First-principles data

Calculations on GaN covered by a-La0.6Mg0.4O1.3 with dielectric-dependent PBE0 (remark: a learned potential made the glass) yield a calculated insulator gap of 5.318 eV.
Calculations on 3C-SiC covered by a-ZrO1.71N0.19 with dielectric-dependent PBE0 (remark: a learned potential made the glass; this method failed its lab check) yield a calculated insulator gap of 4.736 eV.
Calculations on GaN covered by a-Ta0.6Sm0.4O2.1 with dielectric-dependent PBE0 (remark: a learned potential made the glass; 4f levels left out) yield a calculated insulator gap of 5.773 eV.
With dielectric-dependent PBE0, we obtain for ML MoS2 covered by a-Mg0.9Al0.1O1.05 (remark: a learned potential made the glass; this method failed its lab check) a calculated insulator gap of 5.724 eV.
With dielectric-dependent PBE0, we obtain for GaN covered by a-DyO0.91N0.39 (remark: a learned potential made the glass; 4f levels left out) a calculated insulator gap of 3.223 eV.
Calculations on ML WSe2 covered by a-Al2Sn2O7 with dielectric-dependent PBE0 (remark: a learned potential made the glass; this method failed its lab check) yield a calculated insulator gap of 4.338 eV.
With dielectric-dependent PBE0, we obtain for 4H-SiC covered by a-In0.6Sr0.4O1.3 (remark: a learned potential made the glass) a calculated insulator gap of 3.508 eV.
With dielectric-dependent PBE0, we obtain for GaN covered by a-Hf0.9Zn0.1O1.63N0.18 (remark: a learned potential made the glass) a calculated insulator gap of 5.116 eV.
With dielectric-dependent PBE0, we obtain for ML WSe2 covered by a-Zr0.9Al0.1O1.95 (remark: a learned potential made the glass; this method failed its lab check) a calculated insulator gap of 5.645 eV.
Calculations on GaN covered by a-Zn0.8Ti0.2O1.2 with dielectric-dependent PBE0 (remark: a learned potential made the glass) yield a calculated insulator gap of 3.963 eV.
With dielectric-dependent PBE0, we obtain for amorphous Hf0.9Sc0.1O1.95 on GaN (remark: a learned potential made the glass) a calculated insulator gap of 6.060 eV.
Calculations on GaN covered by a-Be0.8In0.2O1.1 with dielectric-dependent PBE0 (remark: a learned potential made the glass) yield a calculated insulator gap of 5.482 eV.